Computed values

Compound  Symmetry  System  Functional  Result
Pd₈Mo  I4/mmm, #139  (100) facet, 8.2 Å film  r²SCAN  N(E) within ~0.2 eV of EF 1.154 states/eV per atom
ordered CdS₀.₅Te₀.₅  Pmn2₁, #31  (100) facet, 13.1 Å film  PBEsol  ionization energy 5.58 eV
VLaOSe₂  C2/m, #12  cobalt dopant on a vanadium site (Co_V) (12-fold site), 1 in 6  HSE06  N(E) within ~0.4 eV of EF 0.080 states/eV per atom; spin polarization around the Fermi energy 15.10 %; total magnetic moment per cell 13.33 Bohr magnetons; maximum local spin moment 2.611 Bohr magnetons
chalcopyrite SnZnAs₂  I4̄2d, #122  platinum dopant on a tin site (PtSn), 1 in 8  MACE-MPA-0 (machine-learned potential)  substitution energy 0.57 eV